DFT results

[r2SCAN] CrFe2Co (P4/mmm): interband contribution to ε_2 at 0.5 eV = 14, interband contribution to ε_2 at 0.75 eV = 16, interband contribution to ε_2 at 1 eV = 15, interband contribution to ε_2 at 1.25 eV = 30, interband contribution to ε_2 at 1.5 eV = 46, interband contribution to ε_2 at 2 eV = 41
[r2SCAN] RhFeHf2 (P4/mmm): interband contribution to ε_2 at 0.5 eV = 54, interband contribution to ε_2 at 0.75 eV = 42, interband contribution to ε_2 at 1 eV = 26, interband contribution to ε_2 at 1.25 eV = 20, interband contribution to ε_2 at 1.5 eV = 16, interband contribution to ε_2 at 2 eV = 16